Relaxed structures from a DFT study of In on Al's site near the interface of amorphous Al2O3 on amorphous InGa3Zn2O8

They can include metastable forms and reference structures, such as a clean host or a free molecule. Learned potentials proposed many of the starting structures, and made any amorphous part.

A periodic cell (Al51Ga30In11O158Zn20, charge +2), relaxed in r2SCAN:
270
Lattice="11 0 0 0 11 0 0 0 25.3497" pbc="T T T"
Al 6.731 8.4 0.111
Ga 8.258 3.878 0.197
O 5.39 6.981 0.245
O 7.97 9.675 0.173
O 0.262 9.944 0.318
In 2.362 3.837 0.513
Zn 3.577 0.717 0.721
Zn 7.804 0.622 0.869
Ga 5.369 5.034 0.933
Ga 9.578 9.163 0.957
Ga 3.116 7.232 1.095
O 3.541 5.419 1.233
O 5.769 3.17 1.255
O 8.892 5.35 1.251
In 10.868 6.144 1.279
O 1.324 7.705 1.277
O 8.829 2.729 1.597
O 2.959 2.278 1.74
O 3.26 10.127 1.739
Zn 10.773 2.788 1.831
O 0.362 0.937 1.872
Zn 1.399 9.893 1.95
O 6.84 8.151 2.111
O 6.306 0.4 2.157
O 9.041 10.6 2.204
O 0.7 4.401 2.332
O 9.648 7.836 2.386
Zn 8.076 6.485 2.619
Ga 6.004 2.095 2.682
O 5.927 5.64 2.675
O 3.817 7.78 2.727
Zn 8.536 3.828 3.173
Ga 10.304 0.332 3.341
Ga 5.53 7.421 3.296
In 7.312 9.992 3.312
Ga 3.833 9.826 3.435
Ga 2.828 1.993 3.519
O 0.397 9.778 3.671
O 0.862 6.675 3.833
O 7.281 2.52 3.939
O 4.63 2.581 3.887
Zn 4.794 4.654 3.913
Ga 10.638 8.036 3.958
Ga 1.234 4.767 4.073
O 2.939 0.315 4.189
O 8.512 5.401 4.218
O 5.5 9.464 4.178
Zn 2.676 7.125 4.341
O 10.015 1.85 4.363
O 1.753 2.941 4.605
O 3.076 5.239 4.649
O 8.637 10.658 4.854
O 3.045 8.86 5.022
O 5.334 7.146 5.133
Ga 8.271 1.536 5.19
Zn 1.684 10.283 5.184
Ga 5.462 2.466 5.589
O 5.87 4.276 5.6
O 9.953 7.975 5.627
O 0.468 4.696 5.804
Zn 10.624 2.932 5.942
O 6.6 1.089 6.015
Ga 4.729 8.759 5.974
In 7.762 5.05 6.185
Zn 4.765 5.847 6.42
O 8.673 2.883 6.501
In 2.397 3.866 6.543
Zn 10.721 6.329 6.6
O 4.014 2.446 6.732
In 9.084 9.566 6.668
O 0.55 10.284 6.676
O 4.552 10.403 6.88
O 7.035 9.131 7.108
O 0.927 2.472 7.445
O 1.334 7.069 7.391
Ga 6.308 10.806 7.381
O 9.169 5.718 7.476
O 6.294 5.985 7.648
Zn 1.461 0.6 7.745
O 3.585 5.104 7.731
O 4.235 8.007 7.741
Ga 0.833 8.741 7.771
O 8.794 0.234 8.043
Ga 4.417 1.929 8.44
In 8.035 2.236 8.498
O 10.094 8.862 8.463
O 6.116 1.204 8.642
Ga 3.856 9.78 8.578
Zn 2.844 6.7 8.691
O 3.145 0.698 8.819
In 6.183 7.811 8.769
O 2.045 9.482 8.883
Ga 5.469 4.826 8.972
Ga 0.383 2.734 9.233
O 7.135 4.006 9.15
Zn 8.78 5.125 9.255
O 9.665 3.222 9.532
O 5.516 9.751 9.502
O 4.491 3.302 9.644
O 0.259 0.847 9.656
Ga 9.587 10.917 9.745
O 1.626 3.967 9.804
Ga 9.506 7.915 9.925
O 4.865 6.306 9.953
O 7.778 7.346 9.98
Zn 1.93 0.014 10.325
O 10.055 6.231 10.363
Zn 6.306 0.259 10.52
O 8.22 1.009 10.524
O 2.072 6.93 10.568
Ga 3.082 3.355 10.818
O 9.818 9.482 10.976
In 0.741 5.399 11.176
O 3.039 9.792 11.279
O 2.458 1.732 11.449
In 9.183 2.587 11.663
Zn 7.893 6.298 11.726
Ga 4.49 6.34 11.758
Ga 2.216 8.286 11.838
O 5.339 1.034 12.016
O 0.044 3.519 12.031
O 3.565 4.666 12.036
O 8.245 4.451 12.126
O 6.125 6.881 12.409
Zn 3.703 0.165 12.474
Ga 1.098 1.541 12.747
O 10.32 1.055 12.791
Ga 9.896 9.115 12.829
O 3.517 7.458 12.919
O 8.554 7.828 12.958
O 0.675 8.338 12.972
O 0.691 5.651 13.281
Ga 6.208 1.874 13.364
O 2.007 0.052 13.457
Ga 6.79 8.244 13.505
O 8.056 2.099 13.596
O 6.018 3.683 13.65
O 6.609 10.035 13.738
Al 0.204 4.051 13.799
Zn 4.127 4.115 13.764
Al 7.874 4.074 13.811
O 1.428 2.78 14.016
Al 0.76 7.074 14.259
O 9.762 10.034 14.417
Ga 9.494 0.948 14.56
O 9.595 3.986 14.553
Al 3.779 7.486 14.727
O 7.554 5.585 14.792
O 4.243 5.705 15.002
O 5.564 1.37 15.084
O 5.798 7.614 15.06
O 3.405 9.267 15.071
Al 2.058 10.47 15.089
O 2.15 6.817 15.267
O 10.399 7.312 15.321
Al 6.531 10.856 15.268
O 3.353 3.433 15.521
Al 5.921 5.79 15.595
Al 8.84 6.517 15.684
Al 1.575 2.499 15.798
O 8.123 0.362 15.894
O 10.64 1.883 15.882
O 0.883 4.284 15.862
Al 2.58 5.14 15.874
Al 10.006 9.024 15.925
O 2.386 0.926 16.032
O 0.749 9.672 16.021
Al 4.871 2.699 16.144
O 8.317 8.232 16.05
Al 9.977 3.58 16.336
O 5.911 4.126 16.457
O 5.789 9.834 16.471
Al 6.628 8.237 16.67
Al 4.134 9.345 16.689
O 8.253 2.865 16.888
O 9.151 5.202 16.875
O 6.809 6.385 17.142
O 4.22 7.664 17.117
Al 7.484 4.422 17.236
Al 8.11 1.215 17.447
O 4.436 1.944 17.642
O 2.708 5.303 17.631
Al 1.272 9.638 17.736
O 3.049 10.187 17.682
O 1.694 2.565 17.768
Al 2.816 1.019 17.898
O 10.293 9.139 18.087
O 10.48 3.483 18.191
Al 3.009 6.975 18.189
O 1.547 7.974 18.203
O 6.676 0.645 18.347
Al 1.356 4.324 18.407
O 6.941 8.601 18.4
O 9.466 0.792 18.512
Al 0.055 1.788 18.509
O 1.051 0.202 18.576
O 0.298 5.76 18.63
Al 7.385 6.922 18.83
Al 9.634 5.068 18.887
Al 10.884 7.489 18.863
O 7.744 4.699 18.965
O 9.122 6.879 19.02
Al 5.24 1.594 19.193
Al 6.517 10.107 19.352
Al 9.527 10.211 19.387
O 3.539 0.933 19.671
O 3.541 6.8 19.871
O 6.12 6.395 19.997
O 5.014 9.311 19.986
O 5.961 3.012 20.11
O 0.602 1.886 20.22
O 2.015 4.216 20.16
Al 6.546 4.683 20.294
O 8.011 9.913 20.314
Al 1.123 0.145 20.469
O 5.833 0.56 20.642
O 9.94 4.79 20.647
O 0.232 7.718 20.597
Al 5 7.687 20.749
O 2.297 9.743 20.665
Al 3.955 10.538 20.741
O 10.542 10.372 20.78
Al 2.938 5.535 20.957
Al 1.313 3.018 21.305
Al 10.907 6.145 21.416
Al 6.597 1.961 21.484
Al 1.798 8.191 21.574
O 7.445 4.7 21.816
O 4.351 4.916 21.82
O 1.659 6.285 21.91
O 8.334 2.228 21.976
O 6.452 8.055 21.97
Al 7.641 9.405 21.993
Al 9.161 4.016 22.112
O 3.708 8.022 22.071
O 1.137 0.408 22.269
O 2.726 2.51 22.346
O 0.136 3.619 22.45
Al 10.719 10.221 22.592
O 4.031 10.898 22.579
O 9.758 6.227 22.728
Al 4.142 3.486 22.794
O 9.2 9.096 22.757
O 5.635 2.514 22.862
O 7.134 10.955 22.905
Al 2.574 0.851 23.089
O 0.886 8.858 23.077
In 6.722 6.04 23.155
Al 8.455 1.189 23.438
Al 9.311 7.58 23.675
Al 4.188 8.216 23.718
Al 5.483 10.881 23.675
O 10.036 0.486 23.881
O 9.237 3.936 23.988
Al 10.99 3.925 24.145
O 4.944 6.639 24.215
O 7.726 7.316 24.419
O 5.457 9.259 24.41
O 4.059 3.565 24.554
O 2.119 0.621 24.738
O 7.563 1.938 24.789
Al 5.75 2.663 24.775
O 6.587 4.529 24.823
O 2.839 8.16 24.806
Al 1.038 8.448 24.848
O 5.103 0.987 24.948
O 0.903 5.158 24.995
O 10.328 7.739 25.085
O 0.443 2.601 25.222
Al 0.412 0.777 25.274

A periodic cell (Al51Ga30In11O158Zn20, charge -1, net moment 1 μB), relaxed in r2SCAN:
270
Lattice="11 0 0 0 11 0 0 0 25.3497" pbc="T T T"
O 7.931 9.56 0.223
Ga 8.255 3.925 0.267
O 0.226 9.955 0.305
In 2.502 4.012 0.511
Zn 3.539 0.758 0.697
Ga 5.47 5.62 0.677
Zn 7.699 0.501 0.861
O 5.817 7.492 1.04
Ga 9.569 9.126 1.004
O 3.634 5.668 1.122
Ga 3.169 7.487 1.143
O 5.777 3.052 1.243
O 8.919 5.424 1.236
In 10.907 6.173 1.236
O 1.345 7.762 1.246
O 8.894 2.757 1.595
O 2.896 2.347 1.692
O 3.247 10.145 1.712
O 0.335 0.949 1.846
Zn 10.856 2.848 1.772
Zn 1.374 10.053 1.963
O 6.275 0.26 2.186
O 8.977 10.57 2.22
O 0.787 4.466 2.3
O 9.813 7.796 2.356
Ga 5.977 1.993 2.637
O 5.958 5.521 2.627
Zn 8.254 6.397 2.816
O 3.862 7.907 2.812
Ga 5.615 7.308 3.147
Ga 10.232 0.376 3.298
Zn 8.597 3.641 3.259
O 7.29 7.964 3.402
Ga 2.778 2.034 3.477
Ga 3.81 9.868 3.451
In 7.269 9.996 3.545
O 0.343 9.841 3.659
Zn 4.804 4.561 3.768
O 4.601 2.51 3.871
O 0.997 6.734 3.885
O 7.217 2.398 3.965
Ga 10.73 8.058 3.956
O 2.77 0.339 4.081
Ga 1.267 4.834 4.065
O 9.971 1.943 4.279
O 8.719 5.192 4.301
Zn 2.855 7.123 4.421
O 5.369 9.856 4.425
O 1.689 2.948 4.589
O 3.124 5.156 4.616
O 8.708 10.732 4.935
O 5.043 7.234 5.055
O 2.921 8.941 5.083
Zn 1.582 10.345 5.173
Ga 8.303 1.561 5.251
Ga 5.502 2.473 5.541
O 5.913 4.285 5.539
O 10.07 8.009 5.649
O 0.54 4.742 5.825
Zn 10.707 2.959 5.857
Ga 4.622 8.87 5.956
O 6.665 1.179 6.166
In 7.826 5.013 6.205
Zn 4.843 5.854 6.319
O 8.757 2.911 6.517
In 2.461 3.875 6.507
Zn 10.764 6.348 6.603
O 4.059 2.439 6.722
In 9.143 9.577 6.691
O 0.55 10.315 6.744
O 4.551 10.461 7.013
O 7.099 9.162 7.179
O 0.954 2.483 7.426
Ga 6.333 10.815 7.403
O 9.198 5.782 7.5
O 1.347 7.061 7.503
O 6.332 6.018 7.593
Zn 1.535 0.635 7.73
O 3.691 5.105 7.704
O 4.243 8.052 7.76
Ga 0.87 8.756 7.8
O 8.829 0.259 8.066
Ga 4.445 1.906 8.432
In 8.018 2.228 8.47
O 10.125 8.892 8.513
O 6.12 1.157 8.732
Zn 2.934 6.719 8.662
In 6.209 7.819 8.737
Ga 3.879 9.775 8.671
O 3.134 0.74 8.892
Ga 5.437 4.833 8.877
O 2.061 9.487 8.947
O 7.119 4.016 9.084
Ga 0.366 2.743 9.195
Zn 8.783 5.127 9.238
O 9.643 3.228 9.521
O 4.508 3.296 9.634
O 5.498 9.675 9.641
O 0.245 0.882 9.724
O 1.633 3.963 9.784
Ga 9.599 10.905 9.756
O 4.875 6.304 9.918
Ga 9.515 7.903 9.931
O 7.789 7.32 9.986
Zn 1.895 0.023 10.343
O 10.07 6.227 10.398
Zn 6.319 0.209 10.562
O 8.219 0.969 10.57
O 2.176 6.931 10.621
Ga 3.096 3.348 10.787
O 9.813 9.464 11.014
In 0.794 5.418 11.127
O 3.008 9.829 11.339
O 2.475 1.768 11.521
In 9.151 2.566 11.622
Zn 7.864 6.276 11.704
Ga 4.437 6.365 11.706
Ga 2.217 8.308 11.877
O 5.337 1.038 12.038
O 0.028 3.502 11.957
O 3.537 4.677 12.02
O 8.251 4.439 12.149
O 6.092 6.859 12.396
Zn 3.676 0.222 12.486
O 10.305 1.097 12.838
Ga 1.082 1.585 12.769
Ga 9.872 9.082 12.845
O 3.519 7.465 12.95
O 8.534 7.79 12.992
O 0.671 8.334 13.009
O 0.649 5.641 13.269
Ga 6.199 1.879 13.373
O 1.972 0.097 13.488
Ga 6.76 8.218 13.484
O 8.04 2.112 13.634
O 6.002 3.685 13.671
Al 0.095 4.044 13.656
Zn 4.114 4.132 13.736
O 6.604 10.011 13.738
Al 7.86 4.058 13.822
O 1.32 2.849 14.069
Al 0.743 7.05 14.265
O 9.745 10.016 14.429
Ga 9.482 0.938 14.572
O 9.598 4.005 14.579
O 7.541 5.57 14.793
Al 3.769 7.476 14.751
O 4.232 5.691 15.012
O 5.551 1.353 15.09
O 5.787 7.597 15.056
O 3.379 9.268 15.069
Al 2.033 10.471 15.095
O 2.132 6.779 15.266
O 10.388 7.29 15.337
Al 6.52 10.839 15.26
O 3.333 3.417 15.498
Al 5.91 5.772 15.588
Al 8.822 6.501 15.688
Al 1.525 2.497 15.831
O 8.108 0.348 15.892
O 10.611 1.875 15.913
Al 2.593 5.119 15.891
Al 9.992 9.005 15.937
O 2.36 0.929 16.033
O 0.732 9.664 16.024
Al 4.848 2.686 16.133
O 0.907 4.267 16.122
O 8.304 8.213 16.06
Al 9.958 3.572 16.363
O 5.885 4.111 16.457
O 5.777 9.814 16.461
Al 6.614 8.215 16.672
Al 4.118 9.349 16.68
O 8.217 2.854 16.891
O 9.111 5.186 16.884
O 6.778 6.369 17.133
O 4.185 7.662 17.072
Al 7.447 4.409 17.256
Al 8.086 1.202 17.442
O 4.418 1.932 17.63
O 2.749 5.301 17.639
Al 1.254 9.625 17.738
O 3.024 10.182 17.667
O 1.667 2.516 17.796
Al 2.795 1.012 17.902
O 10.27 9.117 18.069
O 10.425 3.453 18.207
Al 2.993 6.976 18.171
O 1.524 7.96 18.181
O 6.651 0.614 18.31
Al 1.296 4.326 18.263
O 6.914 8.567 18.401
O 9.444 0.776 18.499
Al 0.031 1.775 18.522
O 1.018 0.178 18.577
O 0.249 5.754 18.554
Al 7.353 6.878 18.845
Al 9.598 5.06 18.894
Al 10.862 7.464 18.861
O 7.684 4.721 18.978
O 9.094 6.874 19.028
Al 5.233 1.561 19.178
Al 6.49 10.087 19.342
Al 9.512 10.197 19.366
O 3.527 0.92 19.649
O 3.515 6.808 19.84
O 4.946 9.312 19.891
O 6.052 6.374 19.97
O 5.992 2.947 20.072
O 1.943 4.215 20.081
O 0.56 1.857 20.228
Al 6.428 4.658 20.317
O 8.003 9.923 20.274
Al 1.09 0.121 20.468
O 5.838 0.516 20.61
O 9.939 4.769 20.625
O 0.263 7.645 20.586
O 2.261 9.722 20.624
Al 4.983 7.712 20.713
Al 3.909 10.514 20.712
O 10.526 10.325 20.759
Al 2.949 5.479 20.861
Al 1.278 3.033 21.263
Al 10.972 6.064 21.413
Al 6.617 1.909 21.474
O 4.403 4.762 21.59
Al 1.82 8.161 21.568
O 7.434 4.7 21.776
O 6.447 8.099 21.827
O 1.722 6.226 21.892
O 8.338 2.228 21.973
O 3.694 8.038 22.023
Al 7.636 9.404 21.954
Al 9.147 4.055 22.13
O 1.112 0.377 22.254
O 2.695 2.509 22.286
O 0.131 3.646 22.436
O 3.988 10.952 22.499
Al 10.7 10.188 22.582
Al 4.153 3.437 22.73
O 9.82 6.156 22.713
O 9.194 9.06 22.708
O 5.653 2.49 22.836
O 7.123 10.957 22.863
Al 2.539 0.864 23.067
In 6.611 5.971 23.109
O 0.878 8.828 23.051
Al 8.441 1.198 23.447
Al 9.337 7.532 23.617
Al 5.426 10.866 23.591
Al 4.21 7.988 23.689
O 10.009 0.45 23.841
O 9.214 3.924 24.003
Al 10.98 3.912 24.146
O 4.924 6.456 24.102
O 7.715 7.284 24.236
O 5.441 9.203 24.194
O 4.043 3.529 24.478
O 2.082 0.612 24.71
O 7.549 1.872 24.813
Al 5.724 2.655 24.84
O 2.867 8.225 24.768
Al 1.048 8.477 24.849
O 5.061 0.943 24.892
O 6.607 4.554 24.875
O 0.928 5.142 24.964
O 10.332 7.739 25.037
Al 0.37 0.778 25.245
O 0.389 2.574 25.181
Al 6.7 8.39 25.183

A periodic cell (Al51Ga30In11O158Zn20, charge +2), relaxed in r2SCAN:
270
Lattice="11 0 0 0 11 0 0 0 25.3497" pbc="T T T"
O 5.278 7.031 0.055
Al 6.706 8.353 0.143
O 7.995 9.667 0.192
Ga 8.322 3.8 0.272
O 0.325 9.961 0.344
In 2.4 3.883 0.503
Zn 3.582 0.73 0.727
Ga 5.399 5.188 0.836
Zn 7.799 0.57 0.866
Ga 3.321 7.262 1.012
Ga 9.623 9.181 0.984
O 5.778 3.22 1.24
O 8.999 5.325 1.219
O 3.574 5.418 1.292
In 10.974 6.184 1.287
O 1.483 7.74 1.26
O 2.968 2.303 1.712
O 8.868 2.702 1.679
O 3.301 10.129 1.718
O 0.402 0.977 1.901
Zn 10.82 2.825 1.872
Zn 1.457 9.757 1.973
O 6.905 8.169 2.142
O 6.319 0.41 2.155
O 9.078 10.603 2.224
O 0.781 4.427 2.314
O 9.713 7.824 2.37
Ga 6.022 2.121 2.645
O 5.997 5.664 2.619
Zn 8.136 6.449 2.574
O 3.905 7.81 2.706
Zn 8.565 3.799 3.247
Ga 10.356 0.349 3.338
Ga 5.601 7.418 3.292
In 7.338 10.01 3.327
Ga 3.885 9.849 3.419
Ga 2.843 2.002 3.492
O 0.423 9.773 3.675
Zn 4.81 4.66 3.812
O 0.886 6.688 3.797
O 4.642 2.592 3.854
O 7.271 2.501 3.957
Ga 10.653 8.037 3.975
Ga 1.288 4.789 4.068
O 2.953 0.323 4.163
O 8.549 5.405 4.218
Zn 2.72 7.146 4.234
O 5.53 9.524 4.209
O 10.03 1.855 4.377
O 1.785 2.959 4.592
O 3.125 5.268 4.623
O 8.649 10.659 4.879
O 3.073 8.86 4.991
O 5.396 7.17 5.124
Ga 8.289 1.529 5.207
Zn 1.721 10.281 5.181
Ga 5.494 2.492 5.549
O 5.879 4.306 5.54
O 9.963 7.97 5.636
O 0.502 4.711 5.794
Zn 10.624 2.965 5.947
O 6.616 1.116 6.042
Ga 4.746 8.768 5.957
In 7.755 5.078 6.179
Zn 4.761 5.847 6.364
O 8.681 2.898 6.499
In 2.418 3.854 6.536
Zn 10.733 6.323 6.615
O 4.051 2.458 6.713
In 9.089 9.563 6.679
O 0.577 10.274 6.671
O 4.554 10.409 6.878
O 7.042 9.139 7.125
O 0.928 2.483 7.443
O 1.332 7.062 7.423
Ga 6.309 10.814 7.373
O 9.171 5.718 7.474
O 6.281 5.992 7.626
Zn 1.452 0.609 7.74
O 3.607 5.104 7.714
O 4.234 8.011 7.721
Ga 0.842 8.74 7.781
O 8.805 0.244 8.043
Ga 4.421 1.923 8.422
In 8.023 2.239 8.489
O 10.098 8.865 8.468
Ga 3.856 9.777 8.568
O 6.112 1.189 8.656
Zn 2.86 6.7 8.692
O 3.136 0.704 8.807
In 6.172 7.809 8.761
Ga 5.437 4.827 8.935
O 2.053 9.473 8.899
O 7.112 4.009 9.125
Ga 0.369 2.737 9.23
Zn 8.759 5.129 9.251
O 9.649 3.222 9.531
O 5.496 9.734 9.52
O 4.476 3.296 9.629
O 0.255 0.849 9.655
Ga 9.581 10.921 9.749
O 1.613 3.965 9.809
O 4.842 6.304 9.938
Ga 9.497 7.911 9.923
O 7.77 7.328 9.969
Zn 1.933 0.016 10.32
O 10.045 6.228 10.366
Zn 6.291 0.249 10.524
O 8.209 1.005 10.528
O 2.074 6.922 10.581
Ga 3.075 3.347 10.811
O 9.798 9.479 10.977
In 0.732 5.397 11.178
O 3.019 9.793 11.298
O 2.444 1.732 11.459
In 9.158 2.583 11.663
Ga 4.462 6.34 11.745
Zn 7.87 6.293 11.724
Ga 2.198 8.285 11.846
O 5.327 1.026 12.023
O 0.016 3.517 12.031
O 3.552 4.658 12.032
O 8.221 4.446 12.135
O 6.099 6.877 12.403
Zn 3.688 0.164 12.485
O 10.3 1.055 12.802
Ga 1.079 1.539 12.752
Ga 9.871 9.106 12.828
O 3.497 7.449 12.926
O 8.527 7.822 12.959
O 0.652 8.332 12.977
O 0.669 5.641 13.288
Ga 6.191 1.86 13.377
O 1.989 0.054 13.465
Ga 6.761 8.231 13.511
O 8.037 2.095 13.609
O 5.996 3.669 13.667
Al 0.162 4.046 13.793
Zn 4.108 4.113 13.763
Al 7.845 4.07 13.82
O 6.582 10.022 13.753
O 1.38 2.777 14.031
Al 0.738 7.066 14.263
O 9.726 10.026 14.417
Ga 9.467 0.942 14.567
O 9.565 3.992 14.575
Al 3.759 7.475 14.73
O 7.526 5.582 14.799
O 4.218 5.694 15.008
O 5.54 1.355 15.095
O 5.772 7.603 15.07
O 3.384 9.257 15.078
Al 2.038 10.463 15.091
O 2.127 6.807 15.273
O 10.374 7.299 15.322
Al 6.506 10.84 15.284
O 3.325 3.422 15.519
Al 5.895 5.78 15.606
Al 8.816 6.502 15.691
Al 1.54 2.493 15.807
O 8.098 0.359 15.905
O 10.601 1.88 15.908
O 0.855 4.277 15.9
Al 2.556 5.127 15.877
Al 9.977 9.012 15.918
O 2.356 0.92 16.035
O 0.718 9.667 16.014
Al 4.844 2.69 16.148
O 8.295 8.216 16.063
Al 9.938 3.579 16.357
O 5.88 4.117 16.469
O 5.772 9.813 16.492
Al 6.611 8.216 16.694
Al 4.113 9.329 16.697
O 8.216 2.867 16.935
O 9.108 5.2 16.906
O 4.189 7.651 17.128
O 6.767 6.374 17.159
Al 7.435 4.422 17.282
Al 8.08 1.205 17.46
O 4.416 1.93 17.647
O 2.678 5.289 17.634
Al 1.247 9.633 17.724
O 3.024 10.18 17.677
O 1.662 2.552 17.769
Al 2.796 1.011 17.896
O 10.268 9.137 18.1
O 10.448 3.484 18.214
Al 2.957 6.964 18.172
O 1.511 7.971 18.184
O 6.652 0.615 18.355
Al 1.304 4.319 18.388
O 6.935 8.57 18.424
O 9.443 0.792 18.522
Al 0.033 1.78 18.498
O 1.03 0.191 18.571
O 0.263 5.768 18.622
Al 9.603 5.082 18.908
Al 7.354 6.875 18.869
Al 10.865 7.496 18.877
O 7.67 4.756 19.01
O 9.102 6.881 19.079
Al 5.225 1.57 19.197
Al 6.487 10.069 19.351
Al 9.528 10.217 19.396
O 3.518 0.922 19.679
O 3.446 6.794 19.868
O 4.966 9.282 19.966
O 5.971 2.962 20.112
O 1.945 4.191 20.143
O 6.083 6.423 20.063
O 0.575 1.871 20.208
O 7.999 9.929 20.323
Al 6.427 4.683 20.381
Al 1.133 0.136 20.452
O 0.248 7.736 20.606
O 5.82 0.515 20.652
O 9.963 4.787 20.679
Al 4.87 7.644 20.727
O 2.297 9.735 20.683
O 10.542 10.386 20.794
Al 3.951 10.532 20.756
Al 2.868 5.496 20.933
Al 1.306 2.98 21.3
Al 10.843 6.201 21.431
Al 6.604 1.917 21.492
O 4.341 4.823 21.64
Al 1.836 8.188 21.624
O 7.522 4.515 21.757
O 1.604 6.239 21.936
O 6.433 8.277 21.874
O 8.39 2.091 21.955
Al 9.221 3.755 21.975
Al 7.711 9.586 22.028
O 3.7 7.989 22.123
O 1.161 0.452 22.249
O 2.725 2.546 22.363
O 0.07 3.474 22.458
Al 10.776 10.294 22.608
O 4.03 10.956 22.568
Al 4.178 3.499 22.749
O 9.62 6.439 22.686
O 5.97 7.184 22.753
O 9.22 9.246 22.812
O 7.114 0.03 22.94
O 5.676 2.535 22.867
Al 2.586 0.886 23.092
O 0.893 8.891 23.088
In 7.499 5.744 23.362
Al 8.48 1.167 23.495
Al 9.398 7.774 23.749
Al 5.437 10.878 23.692
Al 4.474 7.925 23.77
O 10.078 0.517 23.92
O 9.193 4.054 23.936
Al 10.968 3.921 24.141
O 5.518 9.27 24.383
O 4.111 3.678 24.51
O 7.884 7.359 24.563
O 2.127 0.677 24.74
O 2.938 8.011 24.673
O 7.619 1.969 24.828
Al 5.757 2.701 24.788
Al 1.168 8.46 24.842
O 5.107 1.026 24.946
O 6.673 4.523 24.859
O 0.921 5.152 24.947
O 10.463 7.76 25.106
O 0.378 2.619 25.244
Al 0.44 0.797 25.337
